Simulation summary

CaBiBS$_{4}$ (space group P-1), $\mathrm{Ca_{i}}^{0}$ defect, 28 atoms/cell / HSE06+D3(BJ) / calculated widest gap near the Fermi level: 1.844 eV / calculated gap between filled and empty levels: 1.844 eV